Computed values

When RbScSn₂F₈ in No. 2 is calculated with r2SCAN, the formation energy is -3.12 eV/atom.

When Sr₂AuZnN in No. 11 is calculated with r2SCAN, the absorption of a small sphere in water (400 to 700 nm) is 24 μm²/μm³ and the absorption of a small sphere in water (700 to 1350 nm) is 13 μm²/μm³.